Formula, Symmetry, Case, Functional, Surface formation energy [J/m²]
(111) cubic Rh₃Cr surface, "Pm3̄m, cubic", 6.5 Å thin film, SevenNet-l3i5 (machine-learned potential), 1.86